Simulation summary

Crystal  Case  Theory  Remark  Result
surface-hydroxylated m-HfO2(001) (7.6 OH_br/nm²)  B atom (in B2H6; bonded to 4 H) of reacted B2H6 (rearranged), coverage 0.95 per nm²  HSE06 ΔSCF on r²SCAN+rVV10 geometries  its lab check passed, but had no case like this; other products may be lower  core-level B 1s binding energy (from the vacuum level of the adsorbate-free surface, calibrated to one measured line) 193.49 eV
clean (010) face of orthorhombic NiSi (Pnma, shortest axis b)  B atom (bonded to 3 C, and to Si and Ni of the surface) of intact adsorbed BMe3, coverage 0.89 per nm²  PBEsol ΔSCF on r²SCAN+rVV10 geometries  its lab check passed, but had no case like this; the thin slab distorts; the surface is metastable, as it has a lower form  core-level B 1s binding energy (from the Fermi level, calibrated to one measured line) 189.51 eV
pristine TiN (100) facet  B atom (bonded to 3 C, and to N of the surface) of intact adsorbed BMe3, coverage 0.86 per nm²  PBEsol ΔSCF on r²SCAN+rVV10 geometries  its lab check passed, but had no case like this; the hole is probably overscreened in this small cell  core-level B 1s binding energy (from the Fermi level, calibrated to one measured line) 190.23 eV
α-cristobalite SiO2(101) surface with 4.9 single silanol groups per nm²  B atom (in C4H10BO2; bonded to 2 O, and to O of the surface) of the adsorbed product of the step O-H* + B(OEt)3 → O-B(OEt)2* + EtOH, coverage 0.61 per nm²  r²SCAN ΔSCF on r²SCAN+rVV10 geometries  its lab check passed, but had no case like this; the product may have lower forms  core-level B 1s binding energy (from the vacuum level of the adsorbate-free surface, calibrated to one measured line) 198.28 eV